| compound | space group | system | method | remark | result | experimental value |
|---|---|---|---|---|---|---|
| Mn6P2Se3 | R3m | - | DFT-r2SCAN | - | largest atomic moment 4.37 μB; magnetisation 0.00 T; lead of parallel spins over the best other order -239 meV per magnetic atom | - |
| LiVO2 | P63mc | - | r2SCAN+U | - | largest atomic moment 1.47 μB; magnetisation 0.00 T; lead of parallel spins over the best other order -39 meV per magnetic atom | - |
| barium thiosilicate | Pnma | - | DD-RSH-CAM with spin-orbit coupling | - | calculated band gap 4.75 eV | - |
| Rb6AsI3 | R-3c | - | r2SCAN+rVV10 | - | density 3.41 g/cm³; cohesive energy 2.36 eV/atom | - |
| ErReSi3 | P63/mmc | - | DFT-r2SCAN | - | volume 16.9 Å³ per atom | - |
| Hf2Rh | I4/mcm | - | DFT-PBE | - | net magnetic moment 0.00 μB per atom | - |
| scandium tantalate | Cmmm | - | DFT-r2SCAN | - | density 6.76 g/cm³; cohesive energy 7.32 eV/atom | - |
| BaV(PO4)2 | C2/m | - | r2SCAN+rVV10 | - | net magnetic moment 0.00 μB per atom | - |
| V2SiO4 | Fd-3m | - | DFT-PBE | - | largest atomic moment 1.78 μB; magnetisation 0.00 T; lead of parallel spins over the best other order -332 meV per magnetic atom | - |
| Tl2C15F2 | Pm | - | r2SCAN+rVV10 | - | density 4.63 g/cm³; energy above competing phases 16 meV/atom; cohesive energy 6.81 eV/atom; states at Fermi level 0.01 per eV per atom | - |
| Ti3Ni3Si2B | P-62m | - | DFT-r2SCAN | - | volume 12.1 Å³ per atom | - |
| Cu2TcO4Cl3 | C2 | - | DFT-r2SCAN | - | net magnetic moment 0.00 μB per atom | - |
| YMoO4 | I41/a | - | DFT-r2SCAN | - | net magnetic moment 0.00 μB per atom | - |
| diantimony pentoxide | C2/c | - | r2SCANh | - | calculated least direct gap 2.34 eV; calculated band gap with spin-orbit coupling 2.32 eV; density 6.74 g/cm³; energy above competing phases -129 meV/atom | density 6.7 g/cm³; Sb2O5 (phase not stated): band gap 3.0 eV (anodic passive film on the metal) |
| Gd2In | P63/mmc | - | DFT-PBE | - | net magnetic moment 5.00 μB per atom | - |
| Cs2Pd3Tl4In | R-3m | - | DFT-r2SCAN | - | net magnetic moment 0.00 μB per atom | - |
| NaNi3As2 | C2/m | - | the learned potential PET-OMATPES, at its own relaxed structure and not DFT's | - | volume, as a learned potential alone relaxes it 15.39 Å³ per atom; formation energy, as a learned potential alone relaxes it -0.343 eV per atom; energy above rivals, as a learned potential alone relaxes it 33 meV per atom | - |
| Ho2TmNbO7 | Cm | - | DFT-PBE | 4f moments left out | net magnetic moment 0.00 μB per atom | - |
| magnesium tetraphosphide | P41212 | - | LAK | - | net magnetic moment 0.00 μB per atom | - |
| SrLaMnN4 | P21/m | - | DFT-r2SCAN | - | density 5.11 g/cm³; energy above competing phases 71 meV/atom; cohesive energy 4.92 eV/atom | - |
| BaPt2Cd3 | P6/mmm | NSP calculation | DFT-r2SCAN | - | density 10.33 g/cm³; cohesive energy 3.28 eV/atom; states at Fermi level 0.41 per eV per atom | - |
| NbIBr2Cl | P-1 | - | DFT-r2SCAN | - | net magnetic moment 0.00 μB per atom | - |
| Eu2Pd5AuH | Pmmm | - | DFT-r2SCAN | - | largest atomic moment 6.58 μB; magnetisation 1.05 T; size of the spin polarisation at Fermi level 86 %; lead of parallel spins over the best other order 7 meV per magnetic atom | - |
| TlSbTeSe | P21/m | - | r2SCAN+rVV10 | - | formation energy -0.29 eV per atom | - |